First-principles data

Crystal, Case, Method, Remark, Average cation Bader charge in cation layer 1 [e], Average cation Bader charge in cation layer 2 [e], Average cation Bader charge in cation layer 3 [e], Average cation Bader charge in cation layer 4 [e], Average cation Bader charge in cation layer 5 [e], Average cation Bader charge in cation layer 6 [e]
wurtzite-phase Al₀.₆₇Sc₀.₃₃N(0001) layer between two molybdenum (110) contacts held at the same potential, "8 cation planes thick, ordered alloy with zigzag chains of the rarer cation, bcc Mo strained to fit the film, single domain, with 1/3 O added for each outermost cation at its top interface, polarized away from the top interface, planes counted from the interface that the polarization points away from", r2SCAN+rVV10, not checked against measurements; an interface reacted, 2.22, 2.23, 2.22, 2.22, 2.23, 2.23
wurtzite-phase AlN(0001) layer between two tungsten (110) contacts held at the same potential, "8 cation planes thick, bcc W strained to fit the film, abrupt single-domain model, polarized from bottom to top, with one N vacancy in the layer of cation plane 7 from the bottom, one per 42 Å², neutral cell, planes counted from the interface that the polarization points away from", r2SCAN+rVV10, not checked against measurements, 2.39, 2.40, 2.40, 2.40, 2.40, 2.24
"HfN/ZnO/HfN stack in short circuit ((0001)-oriented wurtzite film, Hf-terminated (111) electrodes)", "8 cation planes thick, rock-salt HfN strained to fit the film, single domain, planes counted from the interface that the polarization points away from", r2SCAN+rVV10, not checked against measurements; an interface reacted, 0.32, 1.26, 1.27, 1.27, 1.27, 1.27
a shorted capacitor of polar (Pca21) Hf0.5Zr0.5O2 (111) between Pt(111) electrodes, "10 cation planes thick, ordered alloy, fcc Pt strained to fit the film, abrupt single-domain model, polarization counted from cubic fluorite, planes counted from the interface that the polarization points away from", r2SCAN+rVV10, not checked against measurements; an electrode reconstructed, 2.62, 2.67, 2.67, 2.67, 2.67, 2.67
polar tetragonal (P4mm) PbTiO₃(001) slab between the (001) faces of two short-circuited gold electrodes, "film 16 cation planes thick, TiO₂/PbO terminations (bottom/top), fcc Au strained to the film, abrupt interfaces and a single domain, P pointing up, reached by spontaneous polarization reversal from down, plane 1 next to the bottom interface", r2SCAN+rVV10, not checked against measurements; the electrode is strained by up to 5.7%, 2.26, 1.44, 2.31, 1.43, 2.31, 1.43
short-circuited W(110)/Pca2_1-ZrO₂(001)/W(110) heterostructure, "8 cation planes thick, bcc W strained to fit the film, abrupt single-domain model, polarization counted from cubic fluorite, with 1/2 N added for each outermost cation at its top interface, polarized toward the top interface, planes counted from the interface that the polarization points away from", r2SCAN+rVV10, not checked against measurements, 2.45, 2.68, 2.68, 2.68, 2.68, 2.68
wurtzite-phase AlN(0001) layer between two aluminum (111) contacts held at the same potential, "8 cation planes thick, fcc Al strained to fit the film, abrupt single-domain model, polarized from bottom to top, with one N vacancy in the outermost layer at the top interface, one per 58 Å², neutral cell, planes counted from the interface that the polarization points away from", r2SCAN+rVV10, not checked against measurements; an electrode reconstructed, 2.40, 2.40, 2.40, 2.40, 2.40, 2.40
polar tetragonal (P4mm) PbTiO₃(001) slab between the (001) faces of two short-circuited chromium electrodes, "16 cation planes thick, ending in TiO2 below and PbO above, bcc Cr strained to fit the film, abrupt single-domain model, polarized away from the top interface, planes counted from the interface that the polarization points away from", r2SCAN+rVV10, not checked against measurements, 1.28, 2.25, 1.42, 2.27, 1.42, 2.28
a shorted capacitor of polar (Pca21) Hf0.5Zr0.5O2 (111) between Rh(111) electrodes, "6 cation planes thick, ordered alloy, fcc Rh strained to fit the film, abrupt single-domain model, polarization counted from cubic fluorite, with 1/2 O added and 1/2 H added for each outermost cation at its top interface, polarized away from the top interface, planes counted from the interface that the polarization points away from", r2SCAN+rVV10, not checked against measurements, 2.66, 2.67, 2.67, 2.67, 2.67, 2.54
short-circuited Ru(0001)/wurtzite AlN(0001)/Ru(0001) capacitor, "8 cation planes thick, hcp Ru strained to fit the film, abrupt single-domain model, with 1/3 H added for each outermost cation at its top interface, polarized toward the top interface, planes counted from the interface that the polarization points away from", r2SCAN+rVV10, not checked against measurements, 2.39, 2.40, 2.40, 2.40, 2.40, 2.40
"HfN/Al₀.₇₅Y₀.₂₅N/HfN stack in short circuit ((0001)-oriented wurtzite film, Hf-terminated (111) electrodes)", "8 cation layers thick, ordered alloy with zigzag minority-cation chains, rocksalt HfN strained to match the film, abrupt interfaces, single domain, layers numbered from the interface the polarization points away from", r2SCAN+rVV10, not checked against measurements, 2.26, 2.27, 2.28, 2.28, 2.28, 2.28
wurtzite-phase Al₀.₆₇Sc₀.₃₃N(0001) layer between two platinum (111) contacts held at the same potential, "8 cation planes thick, ordered alloy with zigzag chains of the rarer cation, fcc Pt strained to fit the film, abrupt single-domain model, polarized from bottom to top, with one added H atom in the layer of cation plane 5 from the bottom, one per 55 Å², neutral cell, planes counted from the interface that the polarization points away from", r2SCAN+rVV10, not checked against measurements, 2.23, 2.23, 2.23, 2.23, 2.23, 2.22
a shorted capacitor of polar (Pca21) Hf0.5Zr0.5O2 (111) between Ru(0001) electrodes, "6 cation planes thick, ordered alloy, hcp Ru strained to fit the film, abrupt single-domain model, polarization counted from cubic fluorite, with Hf in place of all the outermost cations at its top interface, polarized toward the top interface, planes counted from the interface that the polarization points away from", r2SCAN+rVV10, not checked against measurements, 2.57, 2.67, 2.67, 2.67, 2.67, 2.52
short-circuited TiN(111)/Hf₀.₅Zr₀.₅O₂(001)/TiN(111) capacitor with a polar Pca2_1 film and N-terminated electrodes, "8 cation planes thick, ordered alloy, rock-salt TiN strained to fit the film, abrupt single-domain model, polarization counted from cubic fluorite, with 1/2 O added and 1/2 H added for each outermost cation at its top interface, polarized toward the top interface, planes counted from the interface that the polarization points away from", r2SCAN+rVV10, not checked against measurements; an electrode reconstructed, 2.62, 2.67, 2.67, 2.67, 2.67, 2.67
polar tetragonal (P4mm) BaTiO₃(001) slab between the (001) faces of two short-circuited platinum electrodes, "17 cation planes thick, ending in BaO, fcc Pt strained to fit the film, abrupt single-domain model, with Ca in place of all the outermost cations at its top interface, polarized away from the top interface, reached by spontaneous reversal from the opposite polarity, planes counted from the interface that the polarization points away from", r2SCAN+rVV10, not checked against measurements, 1.56, 2.29, 1.56, 2.28, 1.56, 2.28
polar tetragonal (P4mm) PbZr₀.₅Ti₀.₅O₃(001) slab between the (001) faces of two short-circuited iridium electrodes, "16 cation planes thick, ending in (Zr,Ti)O2 below and PbO above, ordered alloy, fcc Ir strained to fit the film, abrupt single-domain model, polarized away from the top interface, planes counted from the interface that the polarization points away from", r2SCAN+rVV10, not checked against measurements, 1.36, 2.45, 1.40, 2.46, 1.40, 2.46